DFT results

[PBEsol] HfZrTiN3 (space group P-3m1), ordering with P-3m1 symmetry, 0% of pairs unlike: formation energy per atom = -1.94 eV per atom
[rev-vdW-DF2] Sn2Zn2SSe3 (space group Pm), pressurized to 2 GPa: cell volume per atom = 23.8 A^3/atom
[PBE] SiP2O7 (space group P63/m) (remark: without LO-TO splitting): highest Γ-point phonon frequency = 1232 cm-1; vs experiment: SiP2O7 (cubic, Pa-3): highest zone-centre phonon 1234 cm⁻¹ (polycrystal, Ag mode, Raman spectroscopy)
[r²SCAN] Hf2TiMoN4 (space group P4mm): unit cell dimension a = 3.125 angstrom, cell parameter along the c axis = 8.856 angstrom, calculated density = 10.69 g/cm³, nearest-neighbor distance averaged over all atoms = 2.115 angstrom, shortest bond length from Hf to its first coordination sphere = 2.115 angstrom, maximum distance from Hf to its first-shell neighbors = 2.368 angstrom
[LDA] Fe6ZnGa (space group P2/m): total magnetic moment per atom = 1.70 μ_B/atom
[HSE06] HfZrO4 (space group Cmmm), +1.5% biaxial strain parallel to (001), zero out-of-plane strain: calculated min. direct gap = 5.094 eV
[PET-OMAD-S+D3(BJ) (machine-learned potential)] PbSnO2 (space group P4/nmm), -1.6% biaxial strain in the (001) plane: cell volume per atom = 17.1 A^3/atom
[WC] Fe2CoNi5 (space group Pmmm), (100)-plane biaxial strain: -2.4%: calculated band gap = 0.00 eV
[MACE-MPA-0 (machine-learned potential)] Ba3La2Bi3 (space group P-4m2): formation energy per atom = -0.61 eV per atom
[PET-MAD-S 1.6 (machine-learned potential)] Sr2TlAsI2 (space group P-6m2), (0001)-plane biaxial strain: +0.75%: cell volume per atom = 38.3 A^3/atom
[PBE+D3(BJ)] Bi3SbS6 (space group R3m): electron band mass = 0.21 mₑ
[PBEsol] rock-salt LiI, (001)-plane biaxial strain: -2%: calculated density = 4.447 g/cm³, nearest-neighbor distance averaged over all atoms = 2.892 angstrom, shortest bond length from Li to its first coordination sphere = 2.892 angstrom, maximum distance from Li to its first-shell neighbors = 2.987 angstrom, relative change in the (001) interplanar spacing = 1.228 %; vs experiment: unstrained LiI (Fm-3m): density 4.08 g/cm³ (theoretical density)
[LDA] GaSe, two-dimensional structure, uniaxially strained by +1.5% along a shortest lattice vector, transverse dimensions unchanged: valence band maximum below the vacuum level = 5.85 eV
[PBEsol] SrZrPt4 (space group F-43m), (110)-plane biaxial strain: +1.5%: calculated density = 14.39 g/cm³, nearest-neighbor distance averaged over all atoms = 2.795 angstrom, shortest bond length from Pt to its first coordination sphere = 2.639 angstrom, maximum distance from Pt to its first-shell neighbors = 2.732 angstrom, relative change in the (110) interplanar spacing = -1.482 %
[LDA] GeSSe (space group P21/m) (remark: doubtful): electronic DOS in a window of about ±0.2 eV centered on the Fermi energy = 0.154 states/eV per atom
[PBEsol] K2NbBiO6 (space group R3): calculated density = 4.890 g/cm³, nearest-neighbor distance averaged over all atoms = 2.137 angstrom, unit cell dimension a = 5.615 angstrom, cell parameter along the c axis = 17.76 angstrom, average distance from the K site to its 6 nearest neighbors = 2.730 angstrom
[optB86b-vdW] Ta3SnS8, two-dimensional structure (remark: doubtful): electronic DOS in a window of about ±0.2 eV centered on the Fermi energy = 0.456 states/eV per atom
[MACE-MPA-0 (machine-learned potential)] InGaAlP3 (space group Imm2), +2% biaxial strain in the (001) plane, other dimensions held: E_strained − E_unstrained = 10.02 meV atom⁻¹, average in-plane normal stress (+ tensile, − compressive) = 3.387 GPa
[PBE] Sn2Ge2STe3 (space group Cm), (010)-plane biaxial strain: +1%: E_strained − E_unstrained = 1.035 meV atom⁻¹, average in-plane normal stress (+ tensile, − compressive) = 0.626 GPa
[MACE-MPA-0 (machine-learned potential)] tiemannite (HgSe), (001)-plane biaxial strain: +3%: minimum optical phonon frequency ω_min at the Γ point (imaginary modes negative) = 93.60 cm-1
[PET-OMat-S (machine-learned potential)] Ir3PtNiSi5 (space group P4mm) (remark: without LO-TO splitting): highest Γ-point phonon frequency = 412 cm-1
[PBE] Hf2Nb3C2N3 (space group C2/m), [010], [100] shear strain component = +4.5%: electronic DOS in a window of about ±0.2 eV centered on the Fermi energy = 0.357 states/eV per atom
[PBE+U] EuCoO2 (space group Pbam): calculated Eg sampled on the k-grid (possibly larger than the full-zone gap, set to 0 when less than 0.1 eV) = 0.55 eV
[PBEsol] KLiO2 (space group P63/mmc): formation energy per atom = -0.95 eV per atom